Calculated properties

Formula & Space group & System & Theory & Calculated widest gap near the Fermi level [eV] & Calculated gap between filled and empty levels [eV] \\
\hline
H2Cd2O3 & - & neutral oxygen-site vacancy (V_O) (6-fold site) in a sheet, 28-atom supercell & HISS & 1.286 & 1.286 \\
SrBeSbH & P3m1 & - & HSE06 & 2.013 & 2.013 \\
Al3InPAs3 & P3m1, trigonal & - & HSE06 & 1.786 & 1.786 \\
AlZn2CuS4 & I-42m, tetragonal & - & PBE0-1/3 & 4.474 & 4.474 \\